{"formula": "SiMe3Cl adsorbed on a free sheet of graphene", "case": "0.77 intact molecules per nm²", "xc": "r2SCAN+rVV10", "shortest non-bonded adsorbate H to surface C distance [angstrom]": 2.73}